DFT results

Calculations on a (111)-oriented double perovskite Ca2InTaO6 surface with r2SCAN+rVV10 yield a surface energy per unit area of 1.6 J/m^2.

Calculations on the (012) surface of CaMg4Zn [Pmma] with PBEsol yield a surface energy per unit area of 0.8 J/m^2.

With r2SCAN+rVV10, we obtain for a (0001)-oriented BaMg5Sb4 surface [P-3m1, #164] a surface energy per unit area of 0.5 J/m^2.

Calculations on a (010)-oriented ordered Cd0.8Zn0.2S surface [Cmc2_1, #36] with r²SCAN yield a surface energy per unit area of 0.4 J/m^2.